crystal, space group, method, magnetization M [Bohr magnetons per atom]
intermetallic FeAgCu2, I-4m2, TASK, 0.81
intermetallic MnAg9Au2, P4/mmm, DFT (PBEsol), 0.34